Mg2Cd2Se3S [P1] / r2SCAN meta-GGA / frequency of the highest optical mode at Γ in the computed cell: 344.7 1/cm / mixing energy relative to MgCdS2 and MgCdSe2 in the P1 structure: 2.112 meV atom⁻¹